{"compound": "In2AsP(001) contacted by Tl", "method": "r2SCAN with HSE06 band edges", "remark": "this method failed a lab check: a barrier's change between two contacts on one III–V crystal; this method failed a lab check: a barrier's change between two nitrides or other such compounds on Si or Ge", "electron Schottky barrier [eV]": 0.138, "hole Schottky barrier [eV]": 0.613}
{"compound": "RuAl(110) bonded to rock salt-type CaO(110)", "method": "r2SCAN+rVV10 with HSE06 band edges", "electron Schottky barrier [eV]": 1.86}
{"compound": "1L WSe2 on a Tl(0001) electrode", "method": "r2SCAN+rVV10 with HSE06 band edges", "remark": "this method failed a lab check: a barrier's change between two contacts, against spectra", "electron Schottky barrier [eV]": 0.397, "hole Schottky barrier [eV]": 1.35}
{"compound": "Pd(001) on GeO2(0001) (quartz structure)", "method": "r2SCAN+rVV10 with HSE06 band edges", "electron Schottky barrier [eV]": 0.533}